DFT results

| Compound | Symmetry | Case | Functional | Remark | Result |
|---|---|---|---|---|---|
| Mn at the Σ5 (210)[001] symmetric tilt grain boundary in fcc Cu | - | one solute atom per 0.86 nm² | r²SCAN | not checked against measurements | segregation energy to the free surface, referenced to a substitutional solute in bulk Cu, most favourable site on either fracture surface (negative favours segregation) -0.22 eV |
| ZrCl4 on 1 ML Cl-capped Si(111) (one Cl atop each top Si) | - | undissociated, 0.87 molecules/nm² | r²SCAN+rVV10 | - | surface deformation energy 0.00 eV; E(adsorbate in adsorbed geometry) − E(relaxed free adsorbate) 0.00 eV; ΔE_int of the deformed adsorbate and slab -0.34 eV; nonlocal dispersion contribution to the adsorption energy -0.25 eV; ΔZPE_ads 0.01 eV; highest harmonic wavenumber of the adsorbate 426 1/cm |
| Ga1 P1 | - | P_i defect, charge 0, spin 1/2, about Cs symmetry, nucleus: Ga with 4 P at 2.33 to 2.41 Å, 2.78 Å from the atom with the most spin, mean of 2 alike | HSE06 | - | spin density integrated over the atom's Voronoi cell 0.016 electrons; atomic p spin population ρ_p (PAW sphere) -0.007 electrons; d contribution to the site's PAW-sphere spin magnetisation 0.018 electrons |
| Ti substituting for Si at the coincidence interface of C54 TiSi2(001) with Ta-terminated WC-type TaN(0001) | - | 1 antisite/1.38 nm², supercell matching 7:19 surface cells, rotation θ = 4.2°, ε(TaN) = -1.2%, -1.8%, with a < b < c | r²SCAN | this method missed its lab check; an idealized interface, with no sites tried inside the TaN; the host has moments that may be an artifact; the conductor would break within itself first | per-antisite change in the ideal work of separation (Rice–Wang), TiSi2 fracture surface, negative if embrittling -0.62 eV; change in work of separation normalised per unit area, antisite on the TiSi2 fracture surface -0.07 J m⁻² |
| the gas-phase dissociative ionization e⁻ + Ru(EtCp)Et(CO)2 → RuEt(CO)2⁺ + EtCp + 2 e⁻ | - | - | PBE0-D3(BJ)//ωB97X-D3(BJ) | not checked against measurements | thermochemical threshold E_th(0 K) 10.68 eV |
| surface formed by adsorbing HF on bare InP(110) at an areal density of 0.7 nm⁻² | - | surface unit cell of 1.47 nm² | HSE06//r²SCAN+rVV10 | r2SCAN+rVV10 missed its lab check on level shifts | vacuum potential energy step change from the unmodified surface, relative to the deep-slab potential 0.28 eV |
| SF4 on am-SiO2 with a surface OH concentration of 4.1×10¹⁴ cm⁻² | - | undissociated, 0.69 molecules/nm² | ωB97M-V//r²SCAN+rVV10 | the same calculation in r2SCAN+rVV10 missed its lab check; one small patch, and a learned potential made the glass; the surface is metastable, as it has a lower form | adsorption energy E_ads (negative = exothermic) -0.61 eV |
| the reaction CH2NH* → CH2N* + H* on Ru(10-15) | - | - | rev-vdW-DF2 | - | r(N···H) of the scissile bond in the transition structure 1.53 Å; rigid-slab imaginary frequency at the first-order saddle point, given as a positive number 1278 1/cm; Q_ads^TS (Bader, net) -0.58 e; E_ZPE(TS) − E_ZPE(IS) -0.25 eV |
| dissociative electron attachment to gas-phase InClBr2 yielding Cl⁻ and InBr2 | - | - | r²SCAN-D4//ωB97X-D3(BJ) | not checked against measurements | thermochemical threshold E_th(0 K) 0.00 eV |
| SiHF2-H + H2O2 reaction (Si–H oxidation, aqueous) | - | 3 additional explicit water molecules, 1 M etchant, stepwise oxidation | PBE0-D3(BJ)/SMD//B3LYP-D4 | this method missed its lab check | ΔG‡(25 °C, largest rise from reactants or any earlier minimum) 68.7 kJ mol⁻¹; per-bond log10 TST rate (rate in s⁻¹) for 1 M etchant at T = 25 °C 0.7 |
| Rh | - | vacancy-mediated molybdenum diffusion on the rhodium sublattice, path: the lowest for long-range travel | r²SCAN | the same calculation in PBEsol missed its lab check | lowest principal value of the migration dipole tensor, P_saddle − ⟨P_ground⟩ with the ground state averaged over its orientations (positive when it dilates the lattice) 0.1 eV; intermediate principal value of the saddle-point elastic dipole tensor relative to the orientation-averaged ground state (positive = expansive) 0.9 eV; largest principal value of the saddle-point elastic dipole tensor relative to the orientationally averaged ground-state dipole tensor (positive for lattice expansion) 10.7 eV |
| monoclinic Ga1 In1 O4 Zn1 | P2/m | H_i–O_i complex, ordered cations, ground-state configuration in each charge state | r²SCAN | the pair may not be bound; not checked against measurements | defect relaxation volume in charge state +2 at E_F = E_VBM 21.8 Å³; V_rel (q = +2, E_F = CBM) 28.1 Å³ |
| aqueous C2H2O2S²⁻ | - | singlet; ligand, in any protonation state: thioglycolate | B3LYP-D4/C-PCM with 12 explicit outer waters | - | average number of solute–outer water hydrogen bonds with the solute as donor 0.0; mean count of accepted hydrogen bonds from outer-sphere water 8.7 |
| isolated neutral K–Y diatomic system | - | lowest unrestricted SCF solution located | scalar-relativistic r²SCAN | spin-contaminated, so the true ground state's may differ | 2M_S at R = 1.2 Å 0.00; 2M_S at R = 1.3 Å 0.00 |
| breaking of the Ge-O bond in a cluster model of GeO2, Ge(OGeH3)(OH)2-OGeH3, on reaction with HCl in the aqueous phase | - | 3 additional explicit water molecules, 1 M preassociated etchant, associative pathway | ωB97M-V/C-PCM//B3LYP-D4 | this method missed its lab check; the change with temperature is unreliable | base-10 logarithm of the per-bond Eyring rate in s⁻¹ at 80 °C and a pre-associated etchant concentration of 1 mol L⁻¹ 9.4 |
| amorphous In-Ga-O with In:Ga = 3:1 | - | Ga atom (bonded to 4 O; 3.44 Å from the defect) at an O vacancy holding two H (charge +2; as one H on metal and a hydroxyl; the missing O was bonded to 2 In and 2 Ga; nearest metals Ga at 2.0 Å, In at 2.2 Å, Ga at 2.2 Å, In at 2.7 Å and Ga at 3.4 Å) | r²SCAN | such values missed their lab check; a learned potential made the glass; the sign means little, as η is near 1 | ⁷¹Ga quadrupolar coupling constant C_Q -14.2 MHz; asymmetry parameter of the nuclear quadrupole interaction 0.98 |
| gaseous MnO(OH) | - | name: hydroxooxomanganese | ωB97M-V without VV10//ωB97X-D3(BJ) | spin-contaminated | permanent dipole moment 2.15 D |
| β-Si3N4(0001) (NH2: 6.0 nm⁻², NH: 6.0 nm⁻²) | - | band of the N-H stretch of hydrogen-bonded NH2 bonded to Hf and Si (one mode per cell) at the reacting site after the step N-HfCl3* + NH3 → N-HfCl2(NH2)* + HCl (earlier: HfCl4 binds at N-H and loses Cl as HCl), 1.5 nm² supercell | rev-vdW-DF2 | the product may have lower forms | ⟨d⟩ of the stretching bonds 1.045 Å |
| In(OH)2(H2O)–AsH2 + H3O⁺(aq) (In–As acid hydrolysis, InAs cluster model) | - | 3 extra explicit H2O, [etchant] = 1 M, hydrolysis pathway | r²SCAN-D4/SMD//B3LYP-D4 | this method missed its lab check; the metal has fewer neighbors than in many solids, so may react far more easily than its film; the metal may hold too few waters; ωB97M-V's barriers on metals are below measured ones | ΔG‡(25 °C, largest rise from reactants or any earlier minimum) 92.3 kJ mol⁻¹; per-bond log10 TST rate (rate in s⁻¹) for 1 M etchant at T = 25 °C -3.4 |
| interstitial H near the interfaces of HfO2 over SiO2 on Si(110) | - | 2.7 Å into the amorphous SiO2 from interface 4, the lower (110) face of Si against SiO2, bonded to 1 O at charge +1, bonded to 1 H at charge -1, Fermi level at the VBM of Si, against H2 molecules | HISS | one site in one model; its depth differs with its charge; not checked against measurements | formation energy (q = +1) 0.12 eV |
| amorphous MgAl2O4 | - | reaction Al-O + H2O → Al-OH + H-O of one molecule with one Al-O bond, at one 1.83 Å bond picked for a low transition state, with the attacked Al bonded to 4 O, and the leaving O to 3 Al at angles of 112° and 131° to the bond | rev-vdW-DF2 on r²SCAN+rVV10 geometries | barely checked against measurements; a learned potential made the glass; other bonds change too; probably about 0.2 eV too low, to judge by coupled cluster on molecules; the search is unsure in glasses with a metal | activation energy relative to the molecule's lowest-energy state next to the bond 0.17 eV |
| R-type BN homobilayer with Ab Bc stacking | - | 4 GPa pressure applied perpendicular to the layers, first letter is the lowest site, anion sites in capitals | r²SCAN+rVV10 | not checked against measurements | van der Waals gap (distance between facing atomic planes) 3.049 Å; ΔV (top vacuum − bottom vacuum) 210.9 mV; interlayer shear mode of rigid layers 51.8 1/cm; rigid-layer compressional mode frequency 134.3 1/cm; difference in mean electrostatic potential at the atomic sites (upper layer minus lower) 205.4 mV; electron transfer from the bottom layer to the top layer -5.99 ×10¹² cm⁻² |
| AlN(0001), with NH2 on three in four of the top Al atoms and NH3 on the rest | - | surface N atom (bonded to 2 H and Al, and to Al of the adsorbate; accepting an H bond from N, donating 2 H bonds to N; 0.1 Å above the adsorbate-free surface's top heavy atom) beside intact adsorbed AlMe2Cl, coverage 1.00 per nm² | PBEsol ΔSCF on r²SCAN+rVV10 geometries | its lab check passed, but had no case like this; the slab has an unscreened polarization field; the slab's own field lowers the top's lines by roughly 0.55 eV against the substrate's | E_B(N 1s) (adsorbate-free surface E_vac = 0, calibrated to one experimental line) 402.04 eV; N 1s relative binding energy (substrate line set to zero) 1.20 eV |
| amorphous oxide with a metal composition of In:Ga:Zn = 1:3:2 | - | Ga atom (bonded to 5 O at 1.83 to 2.18 Å), no defects, quench #3 | r²SCAN | such values missed their lab check; a learned potential made the glass | ⁷¹Ga quadrupolar coupling constant C_Q 24.3 MHz; asymmetry parameter of the nuclear quadrupole interaction 0.48 |
| Na_W in free-standing monolayer 2H-WSe2 | - | - | HSE06 | the spin is unsure; such sites, shapes and spins missed their lab check | total spin magnetisation (q = -1) 2 μB; total spin magnetisation (q = -2) 1 μB |
| monoclinic HfO2 | P21/c | F on O's site next to N on O's site, charge +1, spin 1/2, on the O site with 3 Hf at a mean 2.08 Å and the O site with 3 Hf at a mean 2.08 Å, about C1 symmetry, nucleus: Hf with 6 O at 2.03 to 2.24 Å and 1 N at 2.18 Å, 2.18 Å from the atom with the most spin | r²SCAN on HSE06 geometries | this charge is never the stable one | spin density integrated over the atom's Voronoi cell -0.009 electrons |
| the gas-phase dissociative electron attachment e⁻ + PO(OMe) → P(OMe)⁻ + O | - | - | ωB97M-V//ωB97X-D3(BJ) | not checked against measurements | thermochemical threshold E_th(0 K) 6.54 eV |
| amorphous In-Zn-O with In:Zn = 5:1 | - | O atom (bonded to 3 In at 2.07 to 2.11 Å), no defects, quench #1 | HSE06 on r²SCAN geometries | such values missed their lab check; a learned potential made the glass | C_Q(¹⁷O) 8.17 MHz |
| dissociation of SiCl3OC(CH3)(CHC(CH3)(O))* into SiCl2OC(CH3)(CHC(CH3)(O))* and Cl* on Si-terminated IrSi(011) (lattice parameters b < a < c) | - | - | harmonic transition-state theory on optB88-vdW//rev-vdW-DF2 | the same calculation in rev-vdW-DF2 missed its lab check on barriers; a lower, chelated state may have been missed | 200 °C forward rate constant, log10(k/s⁻¹) 3.9; 300 °C forward rate constant, log10(k/s⁻¹) 5.3; 400 °C forward rate constant, log10(k/s⁻¹) 6.4 |
| N(CH3)2 adspecies on the Si termination of tetragonal MoSi2(112) | - | - | rev-vdW-DF2 | - | nearest-neighbour N_ads–Si_surf distance 1.73 Å; maximum C-H bond length within the adsorbate 1.11 Å; C–N bond length in the adsorbate 1.45 Å |
| aqueous-phase ring-opening Si–O cleavage by HF at the SiF2-O linkage of SiF2O(SiH2O) (a cluster model of strained SiO2) | - | 1 M etchant, 3 more waters treated explicitly, associative channel | ωB97M-V/SMD//B3LYP-D4 | this method missed its lab check | Gibbs free energy of association of the separated reactants into the reactant complex at 25 °C 32.2 kJ mol⁻¹; relative Gibbs energy of intermediate 1 (adduct, 25 °C, separated reactants = 0) -25.9 kJ mol⁻¹; Gibbs energy at 25 °C of the 2nd TS (Si–F bond formation, 2 hydrogen transfers) minus that of the separated reactants 5.7 kJ mol⁻¹; free energy of intermediate 2 (an adduct) with respect to the isolated reactants at 25 °C -51.6 kJ mol⁻¹; relative Gibbs energy of intermediate 3 (adduct, 25 °C, separated reactants = 0) -60.0 kJ mol⁻¹; free energy of the third transition state (Si-O bond breaking) with respect to the isolated reactants at 25 °C -49.7 kJ mol⁻¹ |
| breaking of the Si-N bond in a cluster model of SiCN, Si(NH2)3-N(CH3)SiH3, on reaction with HF in the aqueous phase | - | 3 added explicit waters, c(etchant) = 1 mol/L, associative path instead of the lowest path located | ωB97M-V/SMD//B3LYP-D4 | this method missed its lab check; ωB97M-V's Si-N barriers are far below those from measured etch rates | ΔG‡(25 °C, largest rise from reactants or any earlier minimum) 52.0 kJ mol⁻¹ |